free-standing rutile (P42/mnm) TiO₂(001) slab with 10 cation layers, 2×2 surface unit cell, area 84 Å², HCl adsorbed on both sides, 4 on each | LDA on r2SCAN+rVV10 geometries (remark: not checked against measurements; these methods wrongly put other TiO2 phases below rutile) | total energy referenced to the bulk P42/mnm rutile phase and isolated HCl molecules (T = 0 K): 31.0 meV per cation